{"compound": "copper on Ir sites in the IrAl(110) / Ta-terminated WC-type TaN(0001) coincidence interface", "system": "1.14 nm² of interface per solute atom, surface cell ratio 9:16, relative rotation 5.9°, residual TaN strain -0.4% / -4.2%", "method": "DFT (PBEsol)", "remark": "the same calculation in r2SCAN missed its lab check; an idealized interface, with no sites tried inside the TaN; the conductor would break within itself first", "Rice-Wang change in the work of separation per solute atom (negative if embrittling) (solute on the IrAl fracture surface) [eV]": -0.61}
{"compound": "amorphous In-Ga-Zn oxide (In:Ga:Zn = 2:3:1)", "system": "12 Zn atoms, defect-free, quenched sample 4", "method": "r2SCAN meta-GGA", "remark": "such values missed their lab check; a learned potential made the glass", "mean size of the quadrupole coupling C_Q of ⁶⁷Zn (over all) [MHz]": 21.2, "mean size of the quadrupole coupling C_Q of ⁶⁷Zn (over the 9 bonded to 4 O) [MHz]": 21.7, "mean size of the quadrupole coupling C_Q of ⁶⁷Zn (over the 3 bonded to 5 O) [MHz]": 19.6}
{"compound": "non-crystalline In–Ga–Zn oxide with [In]:[Ga]:[Zn] = 4:1:1", "system": "O atom (bonded to 2 In, 1 Ga and 1 Zn; 3.47 Å from the defect) at an O vacancy (charge 0; the missing O was bonded to 2 In, 1 Ga and 1 Zn; nearest metals Zn at 1.7 Å, Ga at 1.7 Å, In at 2.4 Å, In at 2.4 Å and Ga at 3.3 Å)", "method": "r2SCAN meta-GGA", "remark": "such values missed their lab check; a learned potential made the glass", "quadrupole coupling C_Q of ¹⁷O [MHz]": -2.70, "field-gradient asymmetry η": 0.55}
{"compound": "a free-standing (110) film of 6 cation layers cut from non-polar orthorhombic (Pbcn) ZrO2", "system": "indexed on a 5.0 × 5.6 × 5.2 Å cell, bare, held to its symmetry", "method": "r2SCAN+rVV10", "remark": "this method missed its lab check; the Pbcn crystal isn't quite a minimum; keeps its phase only while its symmetry is held", "change from the bulk in the spacing between cation layers 1 and 2 (counted from the surface, mean of both faces) [%]": 0.0, "change from the bulk in the spacing between cation layers 2 and 3 (counted from the surface, mean of both faces) [%]": -0.2, "change from the bulk in the spacing between cation layers 3 and 4 (counted from the surface, mean of both faces) [%]": 0.1}
{"compound": "SiF2I2* dissociation to SiFI2* + F* on the CoSi2(110) surface exposing both Co and Si", "method": "rev-vdW-DF2", "remark": "not checked against measurements", "reaction energy (each species adsorbed separately) [eV]": -0.82}
{"compound": "clean Ir(111)", "system": "N atom (bonded to 2 H and C, and to Ir of the surface) of intact adsorbed MeNH2, adsorbate coverage of 0.98 per nm²", "method": "PBEsol ΔSCF on r2SCAN+rVV10 geometries", "remark": "its lab check passed, but had no case like this", "core-level N 1s binding energy (from the Fermi level, calibrated to one measured line) [eV]": 399.96}
{"compound": "amorphous SiO2 on amorphous InGaZnO4", "system": "Si atom (bonded to 4 O at 1.57 to 1.77 Å; 2.8 Å from the defect's centre; 4.6 Å into the amorphous SiO2 from the interface) at an O vacancy (charge +2; 3.2 Å into the amorphous SiO2 from the interface) in a stack", "method": "PBEsol ΔSCF on HSE06 geometries", "remark": "atoms' shifts narrowly missed their lab check; one small model of the interface; includes a wider rearrangement of the stack; atoms move off their sites; the frozen core made Si's shifts 12% too large in test molecules; not converged with the cell's size", "core-level Si 2p binding-energy shift (relative to the mean line inside the amorphous SiO2 without the defect) [eV]": 1.80, "initial-state part of the Si 2p shift (relative to the mean line inside the amorphous SiO2 without the defect) [eV]": 1.99}
{"compound": "α-quartz SiO2", "space_group": "P3221", "system": "interstitial B, net spin 0 μB at charge +3 and 1 μB at charge +2", "method": "HSE06 hybrid DFT", "remark": "one charge is never the lowest (negative U); an unsure charge correction", "transition level above valence band (+3/+2) [eV]": 3.50, "transition level below conduction band (+3/+2) [eV]": 4.32}
{"compound": "H-terminated Si(100)-(2×1) (one H per dimer atom)", "system": "band of the bend of CH bonded to two C and Ru (mixed with the C-C stretch of CH bonded to two C and Ru; wag of CH2 bonded to two C; the highest in wavenumber of 5 such; one mode per cell) at the reacting site after the step Si-H* + Ru(EtCp)(dmpd) → Si-Ru(EtCp)* + Hdmpd (dmpd = 2,4-dimethylpentadienyl), computational cell 1.2 nm² in area", "method": "DFT (PBEsol)", "remark": "the product may have lower forms", "harmonic wavenumber [cm-1]": 1289}
{"compound": "amorphous Ga-Zn-O with Ga:Zn = 1:5", "system": "78 O atoms, pristine, quenched model 5", "method": "HSE06 on r2SCAN geometries", "remark": "such values missed their lab check; a learned potential made the glass", "mean size of the quadrupole coupling C_Q of ¹⁷O (over all) [MHz]": 3.20, "mean size of the quadrupole coupling C_Q of ¹⁷O (over the 22 bonded to 3 metals) [MHz]": 4.65, "mean size of the quadrupole coupling C_Q of ¹⁷O (over the 54 bonded to 4 metals) [MHz]": 2.63}
{"compound": "germanium (Ge)", "system": "substitutional Cd dopant (Cd_Ge), at the measured lattice, charge -1, spin 1/2, about Cs symmetry, nucleus: Cd with 4 Ge at 2.51 to 2.58 Å, part of the defect, 2.58 Å from the atom with the most spin", "method": "PBEsol on HSE06 geometries", "remark": "probably depends on the cell's size; sensitive to the k-mesh", "net spin on the atom (in its Voronoi cell) [electrons]": 0.058}
{"compound": "bare Ag(111)", "system": "ordered monolayer of the amine C8H19N (R-NH2 → RNH2*, R = octyl), 5.56 molecules per nm², 2 per cell", "method": "rev-vdW-DF2", "remark": "this kind of calculation missed its lab check; such tilts were far too large; not every molecule is bonded to the surface", "mean tilt of the tails from the surface normal [degrees]": 23.5}
{"compound": "SiH₂Cl adsorbed on Ni/Si-terminated NiSi(111) precovered with 1.9 Me-amd per nm²", "system": "1.54 nm² cell, Me-amd: N,N'-dimethylacetamidinate", "method": "optB88-vdW//rev-vdW-DF2", "remark": "the same calculation in rev-vdW-DF2 missed its lab check on clean surfaces; the layer rearranges into a higher form than its reference, and a lower one may exist; the search may have missed a lower arrangement of the layer; the clean surface's cell may differ in width", "change in adsorption energy from the clean surface (positive if weaker) [eV]": -0.02}
{"compound": "P21/c HfO₂ with 12.5% of the cations replaced by Sc and 6.25% by Mo", "system": "cell and ions relaxed to zero stress, single Hf₂₆Sc₄Mo₂O₆₄ SQS cell", "method": "r2SCAN meta-GGA", "remark": "not checked against measurements", "shortest edge of the pseudocubic cell [Å]": 5.096, "middle edge of the pseudocubic cell [Å]": 5.168, "longest edge of the pseudocubic cell [Å]": 5.279}
{"compound": "cubic cobalt monoaluminide (CoAl)", "space_group": "Pm-3m", "system": "interstitial P (Pᵢ) diffusion", "method": "r2SCAN+rVV10 + harmonic transition-state theory on rescaled r2SCAN geometries and vibrations", "remark": "not checked against measurements; run without spin, though r2SCAN would give the crystal moments; the small cell strains the interstitial, raising its energy; the small cell strains the saddle, raising its energy; most of the impurity would be trapped at vacancies, so a measured diffusivity would be lower", "log10 of the diffusivity in m²/s (100 °C)": -9.7, "log10 of the diffusivity in m²/s (400 °C)": -8.7, "log10 of the diffusivity in m²/s (800 °C)": -8.2, "activation energy of diffusion (Arrhenius slope at 400 °C) [eV]": 0.17, "log10 of the diffusion prefactor D0 in m²/s (400 °C)": -7.4}
{"compound": "Ga_As centre near the interface of Al₂O₃-capped In₀.₅Ga₀.₅As(110)", "system": "5.1 Å into the In₀.₅Ga₀.₅As from interface 1, the upper (110) face of In₀.₅Ga₀.₅As against Al₂O₃, site bonded to 2 Ga + 2 In", "method": "HSE06 hybrid DFT", "remark": "one site in one model; one charge is only metastable; this method missed its lab check", "transition level above valence band of In0.5Ga0.5As (+2/+1) [eV]": -0.27, "transition level below conduction band of In0.5Ga0.5As (+2/+1) [eV]": 0.79, "transition level above valence band of amorphous Al2O3 (+2/+1) [eV]": 3.78, "transition level below conduction band of amorphous Al2O3 (+2/+1) [eV]": 1.66, "transition level above valence band of In0.5Ga0.5As (+1/0) [eV]": -0.10, "transition level below conduction band of In0.5Ga0.5As (+1/0) [eV]": 0.62}
{"compound": "cassiterite (stannic oxide)", "system": "Mn substituting for Sn (Mn_Sn), charge 0, spin 3/2, about D2h symmetry, nucleus: O with 1 Mn at 1.96 Å and 2 Sn at 2.09 Å, 1.96 Å from the atom with the most spin, mean of 2 alike", "method": "HSE06 hybrid DFT", "principal ¹⁷O hyperfine value (smallest in size) [MHz]": 0.82, "principal ¹⁷O hyperfine value (middle in size) [MHz]": -2.77, "principal ¹⁷O hyperfine value (largest in size) [MHz]": 8.21, "core-polarization part of the isotropic ¹⁷O hyperfine coupling [MHz]": -1.16}
{"compound": "bare (10-10) face of AlN", "system": "Cl atom (bonded to Cl) of intact adsorbed Cl2, adsorbate coverage of 1.08 per nm²", "method": "r2SCAN ΔSCF on r2SCAN+rVV10 geometries", "remark": "its lab check passed, but had no case like this; at best metastable, as a reacted form is lower", "core-level Cl 2p3/2 binding energy (from the vacuum level of the adsorbate-free surface, calibrated to one measured line) [eV]": 202.25}
{"compound": "non-crystalline In–Ga–Zn oxide with [In]:[Ga]:[Zn] = 5:1:6", "system": "O atom (neighbours Zn at 1.90 Å (which has 4 O), Zn at 2.01 Å (5 O), In at 2.06 Å (5 O); 3.16 Å from the defect) at an O vacancy holding one H (charge -1; as H on metal; the missing O was bonded to 3 In and 1 Zn; nearest metals Zn at 1.7 Å, In at 1.9 Å, In at 2.7 Å, Zn at 3.1 Å and In at 3.2 Å)", "method": "r2SCAN meta-GGA", "remark": "not checked against measurements; a learned potential made the glass; metals trap two of the electrons, and in HSE06 such forms are almost never as stable as charge +1; without the cell's charged background, about 0.2 eV higher per unit of positive charge; with the core hole its sign may differ", "initial-state O 1s binding-energy shift (relative to its element's mean in the defect-free film) [eV]": -0.91, "initial-state O 1s binding-energy shift (relative to the same atom without the defect) [eV]": -0.76}
{"compound": "amorphous In-Ga oxide (In:Ga = 1:1)", "system": "Ga atom (bonded to 4 O; 3.12 Å from the defect) at interstitial H (charge +1; as a hydroxyl; nearest metals Ga at 2.5 Å, In at 2.6 Å, In at 2.9 Å, Ga at 3.1 Å and Ga at 3.2 Å)", "method": "r2SCAN meta-GGA", "remark": "not checked against measurements; a learned potential made the glass; without the cell's charged background, about 0.2 eV higher per unit of positive charge; with the core hole its sign may differ", "initial-state Ga 1s binding-energy shift (relative to its element's mean in the defect-free film) [eV]": -0.03, "initial-state Ga 1s binding-energy shift (relative to the same atom without the defect) [eV]": 0.03}
{"compound": "amorphous GeSe network", "system": "reaction Ge-Ge + HCl → Ge-Cl + H-Ge of one molecule with one Ge-Ge bond, one bond, 2.6 Å, low-TS site, attacked Ge: 3 Se, 1 Ge, leaving Ge: 2 Se, 1 Ge, at 92° and 93° to the bond", "method": "r2SCAN+rVV10", "remark": "not checked against measurements; a learned potential made the glass", "energy of the molecule beside the bond before it reacts (relative to the free gas and the empty glass) [eV]": 0.03}
{"compound": "amorphous form of Ga₂O₃", "system": "O atom (bonded to 3 Ga; 3.16 Å from the defect) at an O vacancy holding one H (charge +1; as H on metal; the missing O was bonded to 3 Ga; nearest metals Ga at 1.9 Å, Ga at 2.2 Å, Ga at 2.2 Å, Ga at 3.2 Å and Ga at 3.4 Å)", "method": "r2SCAN meta-GGA", "remark": "not checked against measurements; a learned potential made the glass; without the cell's charged background, about 0.2 eV higher per unit of positive charge; with the core hole its sign may differ", "initial-state O 1s binding-energy shift (relative to its element's mean in the defect-free film) [eV]": -0.16, "initial-state O 1s binding-energy shift (relative to the same atom without the defect) [eV]": 0.12}
{"compound": "the reaction Ru(C6H6)(chd)* → Ru(cyclo[CCHCHCHCHCH])(chd)* + H* on Al-terminated RuAl(100) precovered with 1.2 chd per nm²", "system": "1.61 nm² cell, chd: 1,3-cyclohexadiene", "method": "rev-vdW-DF2", "remark": "this method missed its lab check on clean surfaces' barriers; the barrier may be too low, as DFT didn't follow the whole path", "activation barrier from the adsorbed reactant [eV]": 0.70, "energy of the transition state less that on the clean surface, both relative to the gas [eV]": -0.11}
{"compound": "gas-phase protolysis Ti(N(CH3)2)2Cl2 + N2H4 → Ti(N(CH3)2)(NH2NH)Cl2 + HN(CH3)2", "method": "PW6B95-D3(BJ)//ωB97X-D3(BJ)", "remark": "the same calculation in ωB97M-V missed its lab check on transition metals' reaction enthalpies", "reaction enthalpy at 298 K [kJ/mol]": -25.1}